{"compound": "C + S system (two neutral atoms in free space)", "system": "lowest electronic state found, relative to the separate atoms", "method": "scalar-relativistic PBE0", "remark": "not checked against measurements; the basis may hold a barely bound electron too tightly", "interaction energy (0.15 Å apart) [eV]": 3813.9}
{"compound": "HCl on unpassivated, bare Ru(10-10)", "system": "coverage 1.09 per nm², reacted: split into Cl (on Ru) and H (on Ru), 1 Cl-H bond opened", "method": "RPBE", "remark": "the same calculation in r2SCAN+rVV10 missed its lab check", "reactive adsorption energy from the gas (negative if exothermic) [eV]": -1.76}
{"compound": "gaseous TaClBr⁻", "system": "triplet, anion of: bromochlorotantalum", "method": "PBE0-D3(BJ)//ωB97X-D3(BJ)", "remark": "the singlet is spin-contaminated, so the true gap is probably about twice this; a ground state's spin is unsure", "electronic energy of the singlet relative to the triplet [eV]": 0.20}
{"compound": "HfNi2Si2", "space_group": "I4/mmm, tetragonal", "system": "r2SCAN structure", "method": "HSE06 + Boltzmann transport with a constant mean free path", "remark": "not checked against measurements", "transverse orbital magnetoresistance Δρ/ρ (averaged over three axes, with field times mean free path at 100 T nm) [%]": 0.70, "transverse orbital magnetoresistance Δρ/ρ (averaged over three axes, with field times mean free path at 1000 T nm) [%]": 23, "longitudinal orbital magnetoresistance Δρ/ρ (averaged over three axes, with field times mean free path at 100 T nm) [%]": 0.31, "longitudinal orbital magnetoresistance Δρ/ρ (averaged over three axes, with field times mean free path at 1000 T nm) [%]": 15}
{"compound": "titanium disilicide", "space_group": "Fddd, orthorhombic", "system": "randomly distributed substitutional P on Si sites, 6.2 per 100 lattice sites, or 9% of the Si sites", "method": "GGA-PBEsol", "density of states at the Fermi level [states/(eV atom)]": 0.30}
{"compound": "CH2OH adsorbed on Si-terminated Mo3Si(110)", "method": "RPBE//rev-vdW-DF2", "remark": "the same calculation in rev-vdW-DF2 missed its lab check", "formation energy (against CH4(g), H2O(g) and H2(g)) [eV]": 1.60}
{"compound": "CH2CNHC(ads) → CH2CNC(ads) + H(ads) on the Co(0001) surface", "method": "RPBE//rev-vdW-DF2", "remark": "not checked against measurements", "reaction energy (each species adsorbed separately) [eV]": 0.04}
{"compound": "the gas-phase dissociation SbO2Cl → SbOCl + O", "method": "B2GP-PLYP-D3(BJ)//ωB97X-D3(BJ)", "remark": "not checked against measurements", "bond dissociation energy at 0 K [eV]": 2.14}
{"compound": "gallium monoarsenide", "system": "V_As-V_Ga associate, in its lowest form at each charge", "method": "r2SCAN meta-GGA", "transition level above valence band (0/-2) [eV]": 0.48, "pressure coefficient of the transition level's height above the valence band (0/-2) [meV/GPa]": -79, "pressure coefficient of the transition level's depth below the conduction band (0/-2) [meV/GPa]": 189}
{"compound": "IrAl", "space_group": "Pm-3m", "system": "free-standing 0.78 nm thick (111) film, 9 atomic layers, both faces Al-terminated", "method": "PBEsol on rescaled r²SCAN geometries", "remark": "not checked against measurements", "excess energy over the bulk crystal (0 K, surplus atoms referred to Al metal) [eV/atom]": 0.344, "excess energy per nominal surface area (0 K, surplus atoms referred to Al metal) [J/m²]": 1.60}
{"compound": "the reaction RhCp(CO)2* → Rh(CO)2* + (Cp)* on Rh(111) precovered with 5.1 O per nm²", "system": "1.57 nm² cell", "method": "optB88-vdW//rev-vdW-DF2", "remark": "the same calculation in rev-vdW-DF2 missed its lab check on clean surfaces' barriers; a lower path may have been missed; DFT didn't follow the whole path", "activation barrier from the adsorbed reactant [eV]": 1.41, "energy of the transition state relative to the gas-phase reactant [eV]": -1.36}
{"compound": "a shorted capacitor of polar (Pca21) Hf0.5Zr0.5O2 (111) between Ru(0001) electrodes", "system": "6 cation planes thick, ordered alloy, hcp Ru strained to fit the film, abrupt single-domain model, polarization counted from cubic fluorite", "method": "RPBE on r²SCAN+rVV10 geometries", "remark": "the same calculation in r2SCAN+rVV10 missed its lab check; includes any change in the interface's bonding", "change in the electron barrier on polarization switching (pointing away from the electrode minus toward it) [eV]": -0.19}
{"compound": "the first intermediate in the aqueous cleavage of the Si-N bond of Si(NH2)3-NHSi(OH)3 (a cluster model of silicon nitride) by HF with H3O⁺", "system": "3 further explicit waters, etchant at 1 mol/L, its parts already together, associative path; at this point: adduct", "method": "B3LYP-D4/C-PCM", "Si-N distance (bond to the leaving group) [Å]": 1.730, "Si-F distance (new bond) [Å]": 1.649, "angle between the new bond and the bond to the leaving group [degrees]": 117}
{"compound": "restructured clean β-Ga2O3(010) after O-to-Cl exchange of 7.3 O nm⁻² at 2 Cl per O removed", "system": "reaction O(surface) + Cl2(g) → 2 Cl(surface) + 1/2 O2(g), 1.37 nm² cell", "method": "HSE06//r²SCAN+rVV10", "remark": "not checked against measurements; a rebuilt layer, which a real surface needn't reach", "mean reaction energy (from zero up to this coverage) [eV]": -0.66}
{"compound": "AlHI2(ads) → AlI2(ads) + H(ads) on the Mo(110) surface", "method": "harmonic transition-state theory on RPBE//rev-vdW-DF2", "remark": "a bond is so stretched that an adsorbate may be little more than its pieces; no saddle, as the path falls straight to the products; a reactant or product has no intact minimum; further bonds break past the saddle", "log10 of the forward rate constant in s⁻¹ (200 °C)": 11.6, "log10 of the forward rate constant in s⁻¹ (300 °C)": 11.8, "log10 of the forward rate constant in s⁻¹ (400 °C)": 12.0}
{"compound": "the gas-phase reaction Si(vinyl)4 → Si(vinyl)3 + vinyl", "method": "a collision-limit estimate on CCSD(T)//PBE0-D3(BJ)", "remark": "not checked against measurements", "log10 of an upper bound on the high-pressure rate constant in s⁻¹ (200 °C)": -24.9, "log10 of an upper bound on the high-pressure rate constant in s⁻¹ (300 °C)": -17.1, "log10 of an upper bound on the high-pressure rate constant in s⁻¹ (400 °C)": -11.7}